Computed values

Task: estimate the rev-vdW-DF2 result for substitutional Br at the Al site 4.2 Å below the Al/Ru-terminated RuAl(110) surface.
Answer: height of Br relative to the top atomic plane of the clean surface -4.21 Å, Br off-centering distance 0.00 Å, shortest d(Br–Ru) 2.56 Å, shortest d(Br–Al) 3.09 Å, Bader charge on Br -0.24 e and largest host-lattice atomic displacement u_max 0.12 Å

Task: estimate the rev-vdW-DF2 result for the Si-terminated (112) slab of tetragonal MoSi2 with Br substituted at one Si site 4.4 Å below the surface.
Answer: height of Br relative to the top atomic plane of the clean surface -4.29 Å, Br off-centering distance 0.06 Å, shortest d(Br–Mo) 2.55 Å, shortest d(Br–Si) 2.75 Å, Bader charge on Br -0.50 e and largest host-lattice atomic displacement u_max 0.31 Å

Task: estimate the rev-vdW-DF2 result for Nb(110) with one Nb atom 4.6 Å below the surface replaced by Br.
Answer: height of Br relative to the top atomic plane of the clean surface -4.73 Å, Br off-centering distance 0.15 Å, shortest d(Br–Nb) 2.76 Å, Bader charge on Br -0.80 e and largest host-lattice atomic displacement u_max 0.05 Å

Task: estimate the rev-vdW-DF2 result for Br in place of one Al atom 5.3 Å below the Al-terminated Al3Ta(110) surface.
Answer: height of Br relative to the top atomic plane of the clean surface -5.25 Å, Br off-centering distance 0.09 Å, shortest d(Br–Al) 2.81 Å, shortest d(Br–Ta) 2.83 Å, Bader charge on Br -0.87 e and largest host-lattice atomic displacement u_max 0.20 Å